DFT results

gas-phase dissociative electron attachment e⁻ + Ti(OEt)2 → Ti(OEt)⁻ + OEt
functional: B2GP-PLYP-D3(BJ)//ωB97X-D3(BJ)
remark: not checked against measurements; a structure keeps a stray imaginary mode
thermochemical threshold at 0 K: 4.39 eV

dissociative ionization of gas-phase SiH2ClI by electron impact to give SiH2Cl⁺ + I + 2e⁻
functional: ωB97M-V//ωB97X-D3(BJ)
remark: not checked against measurements
thermochemical threshold at 0 K: 10.89 eV

dissociative ionization of gas-phase SiOCl2 by electron impact to give SiCl2⁺ + O + 2e⁻
functional: B2GP-PLYP-D3(BJ)//ωB97X-D3(BJ)
remark: not checked against measurements
thermochemical threshold at 0 K: 14.97 eV

gas-phase dissociative ionization e⁻ + PH2(NHMe) → PH2⁺ + NHMe + 2 e⁻
functional: CCSD(T)//ωB97X-D3(BJ)
remark: not checked against measurements
thermochemical threshold at 0 K: 12.82 eV